MoSe2, sheet, -1.2% uniaxial strain in its plane, at right angles to a shortest lattice vector
functional: PBEsol
nearest-neighbor distance averaged over all atoms: 2.506 Å
vertical distance between the top and bottom atoms: 3.340 Å
shortest Mo nearest-neighbour distance: 2.506 Å
longest Mo bond length in the first coordination shell: 2.515 Å
resulting in-plane strain in the transverse direction: 0.268 %

InScMn$_{2}$O$_{6}$ (#164), -3.6% (0001) biaxial strain, out-of-plane dimension fixed
functional: LDA
total magnetic moment per atom: 0.72 μB/atom

bismuth chloride (BiCl$_{3}$), free-standing 2D crystal
functional: PBEsol+D3
VBM depth below vacuum: 7.62 eV

BaCa$_{2}$PAs (#99), (100) plane strained biaxially by -0.8%
functional: PBE
mean atomic volume: 36.3 Å³ per atom

K$_{2}$IBr (#123)
functional: SevenNet-0 (machine-learned potential)
stiffness matrix element C44: 2.14 GPa

InGa$_{2}$N$_{2}$Sb (#44)
functional: PET-OMat-S (machine-learned potential)
mean atomic volume: 17.8 Å³ per atom

PtAg2H2 (Immm), -0.75% uniaxial strain along [010]
functional: PET-MAD-S 1.6 (machine-learned potential)
mean atomic volume: 11.9 Å³ per atom

TlInBi2 (P4/mmm)
functional: PET-OMAD-S (machine-learned potential)
ΔH$_{f}$: -0.01 eV per atom